Computed values

| Formula | System | Functional | Remark | Zero-point energy E$_{ZP}$ [eV] |
|---|---|---|---|---|
| gaseous Bi(NH2)3⁻ | doublet, anion of: triamidobismuth | ωB97X-D3(BJ) | the ion is at best metastable | 1.999 |
| gaseous MnBr2⁺ | quintet, cation of: manganese dibromide | ωB97X-D3(BJ) | - | 0.039 |